First-principles data

Within a mean-field microkinetic model on r2SCAN+rVV10//rev-vdW-DF2 (worse than guessing on published processes), thermal atomic layer deposition of Mo on Mo(111) using Mo((CH3)3CN)2(N(CH3)2)2 followed by N2H4 (doses: 10 Pa for 2 s then 100 Pa for 10 s, with 5 s purges) (remark: this model missed its lab check; the model has no sink for the precursor's carbon, so any that stays limits growth; saturation is unsure, as dense layers rebuild the surface; no growth of Mo, with solid MoC favoured; that may be false, as this functional puts deposition too far uphill) is found to have a net Mo growth per cycle (300 °C) of 0.00 atoms/nm² and a net Mo growth per cycle (400 °C) of 0.00 atoms/nm².